DFT results

formula; space group; case; theory; average DOS within approximately ±0.4 eV of the Fermi level [states/eV per atom]
calcium rhodium phosphide CaRh₄P₃; #123; neutral vacant rhodium site (Va_{Rh}), simulation box of 32 atoms; SCAN; 0.367